According to r2SCAN, Ta(Nb) (site 1 of 5) in Nb14ZnSn (P4/mmm, no. 123) (sublattice concentration 1/28) has a substitution energy of 0.11 eV.

According to r2SCAN, neutral Zr(Hf) in Hf2ZrW3C6 (C2/m, no. 12) (24-atom supercell) has a density of states within about 0.4 eV of the Fermi level of 0.269 states/eV per atom.